* Sr3PdAs4 [Immm]: DFT-PBEsol Debye temperature from elastic wave velocities 245.1 K
* Al$_{5}$PAs$_{3}$Sb [Imm2]: PET-OMAD-S (machine-learned potential) Debye temperature from elastic wave velocities 357.1 K